rev-vdW-DF2//r2SCAN+rVV10 gives the reaction O-H* + Mo(MeCp)(CO)2(NO) → O-Mo(CO)2(NO)* + MeCpH (Mo(MeCp)(CO)2(NO) = dicarbonyl(methylcyclopentadienyl)(nitrosyl)molybdenum) on methyl-functionalized amorphous SiO₂ (model of SiOCH) with 2.8 Si-CH₃/nm² and 1.4 OH/nm² (1.45 nm² cell) (remark: r2SCAN+rVV10 missed its lab check on barriers; one patch of a glass that a learned potential made; the slab may have a lower form) an activation barrier (from the adsorbed state) of 1.33 eV and a transition-state energy (relative to the separated reactants) of 0.61 eV.

HSE06-D3(BJ)//r2SCAN+rVV10 with a ωB97M-V cluster correction predicts that the etch step (*Si)2(*SiCl)SiCl + Br2(g) → (*Si)2SiBrCl + *SiBrCl (Br2 breaking the Si-Si dimer bond) on (2×1)-reconstructed Si(100) surface with each dimer atom capped by a single Cl (1.18 nm² cell) (remark: r2SCAN+rVV10 missed its lab check on barriers; a lower path may exist) has an activation barrier (from the adsorbed state) of 0.92 eV, a transition-state energy (relative to the separated reactants) of 0.69 eV and an overall barrier (largest rise from any state to a later one) of 0.92 eV.